Calculated properties

RPA@r²SCAN gives Zr2MnCu (I4/mmm) an E_rel (reference: P4/mmm ordering, 33% unlike pairs) of 19.53 meV per atom.
DFT (LDA) predicts that FeCoAl₂ (P4/mmm) (P4/mmm ordered phase, 67% dissimilar pairs) has an E_rel (reference: P4/mmm ordering, 33% unlike pairs) of -3.604 meV per atom.
RPA@PBEsol gives TiVNi2Si4 (I4/mmm) (remark: doubtful: it includes the strain energy of another functional's geometry) an E_rel (reference: P4/mmm ordering, 33% unlike pairs) of -10.06 meV per atom.